DFT-r2SCAN run on HfZn3AlGa2 intermetallic in C2/m, C2/m configuration, 33% heteroatomic pairs finished: calculated VBM–CBM gap = 0.00 eV
DFT-PBEsol run on calcium platinum oxide CaPtO3 in P6_3/mmc finished: calculated Eg^dir = 1.849 eV
r²SCAN+SOC run on Sc5SeS4 in Immm finished: density of states within about 0.2 eV of the Fermi energy = 0.546 states/eV per atom
DFT-r2SCAN run on strontium zirconium selenide SrZrSe3 in Pnma finished: a-axis lattice constant = 9.034 angstrom, cell length b = 3.990 angstrom, c-axis lattice parameter = 14.57 angstrom, density ρ = 5.256 g/cm^3, average nearest-neighbor distance ⟨dNN⟩ = 2.758 angstrom
MACE-MPA-0 (machine-learned potential) run on palladium vanadium germanide PdV7Ge4 in P-3m1 finished: VRH shear modulus G = 43.17 GPa, Hill-averaged Young's modulus = 119.0 GPa, elastic stiffness constant C11 = 229.5 GPa, elastic stiffness constant C12 = 155.7 GPa, elastic stiffness constant C13 = 124.6 GPa, elastic stiffness constant C33 = 206.7 GPa
vdW-DF2 run on BiSeCl in P2_1/m finished: median photon energy hν for optical transitions = 3.608 eV
vdW-DF2 run on Mg6Te5Se in C2/m finished: VRH shear modulus G = 27.18 GPa, Hill-averaged Young's modulus = 66.74 GPa, νH = 0.228, aggregate compressional wave velocity VP = 4.211 km/s, aggregate shear-wave velocity VS = 2.501 km/s
PET-OMat-S (machine-learned potential) run on La6Pt2Au in P-31m finished: cell volume per atom = 35.6 A^3/atom
DFT-PBEsol run on SnPbHg6Se6Te2 in Pm finished: cell volume per atom = 24.9 A^3/atom
TPSS run on LaLiCu2Ni2 intermetallic in P-3m1 finished: density of states within about 0.2 eV of the Fermi energy = 0.535 states/eV per atom
DFT-PBEsol run on molybdenum gallium carbide Mo2Ga2C in P6_3/mmc, +1.6% [0001] uniaxial strain finished: density of states within about 0.2 eV of the Fermi energy = 0.392 states/eV per atom, energy relative to the unstrained structure = 3.360 meV per atom, axial stress under uniaxial loading (tensile positive) = 4.082 GPa
DFT-PBEsol run on rhenium silicide Re5Si in Cmmm, in the unit cell of Re5Ga finished: average nearest-neighbor distance ⟨dNN⟩ = 2.680 angstrom, mean distance d_avg of the 12 nearest atoms from the Si site = 2.749 angstrom